Simulation summary

## Si (P21/m), (110) surface, 9.7 Å film, hydrogen-capped
r2SCAN results
calculated E_gap: 1.30 eV
measured: bulk Si (diamond structure, Fd-3m): band gap = 1.1 eV (0 K)